{"compound": "CHOH adsorbed on the Mo (110) facet", "method": "RPBE//rev-vdW-DF2", "remark": "the same calculation in rev-vdW-DF2 missed its lab check; some starts fell apart, so it may be short-lived", "formation energy referenced to gas-phase CH4, H2O and H2 [eV]": 1.75}
{"compound": "Cl_O defect in a-In-Ga-O (In/Ga = 3/1)", "system": "O site with d(O–Ga) = 1.97 Å and d(O–In) = 2.12, 2.19, 2.32 Å in the defect-free cell, εF at CBM, μ = ½E(Cl2) and ½E(O2)", "method": "HSE06 hybrid DFT", "remark": "a learned potential made the glass; not checked against measurements; one site in one model", "formation energy at charge +1 [eV]": 1.83}